## rhombohedral CaB<sub>2</sub>NbO<sub>6</sub> (space group R-3), neutral point defect B<sub>i</sub>, 40-site supercell
r2SCAN meta-GGA results
max. displacement of host atoms: 0.614 angstrom

## cubic InMnV<sub>6</sub> (space group Pm-3), neutral point defect v<sub>V</sub>, 32-site supercell
r2SCAN+rVV10 results
mean density of states in a window of roughly ±0.4 eV centred on E<sub>F</sub>: 1.027 states/eV per atom

## CsSnS3 (space group P-1)
DFT-LDA results
calculated bandgap energy: 1.74 eV
experiment: band gap 2.44 eV (triclinic)

## monoclinic Mo<sub>4</sub>V<sub>6</sub>Ti<sub>3</sub>Hf (space group Cm)
r2SCAN meta-GGA results
average volume per atom: 15.1 Å³ per atom

## half-Heusler VRuSb (space group F-43m), (110) surface, 12.7 Å film
MVS results
electron affinity: 4.34 eV

## Hf2AlN (space group R-3m), (11-20) surface, 9.5 Å film
DFT (PBEsol) results
calculated bandgap energy: 0.00 eV

## tetragonal In<sub>2</sub>ZnZr<sub>3</sub> (space group P4/mmm), (110)-oriented surface, 4.4 Å thick layer
HSE06 hybrid DFT results
calculated bandgap energy: 0.00 eV

## clinopyroxene NaScGe2O6(001) surface, film 5.3 angstroms in thickness
DFT (PBEsol) results
γ<sub>surf</sub>: 1.13 J/m2